First-principles data

1. CdZnS2 in P3m1, (11-20) surface, 5.9 Å film: GGA-PBEsol calculated band-gap energy 2.3 eV
2. tetragonal Ta$_{2}$W$_{2}$Mo in I4mm, No. 107, (110) slab, 4.6 Å slab: GGA-PBE calculated band-gap energy 0.0 eV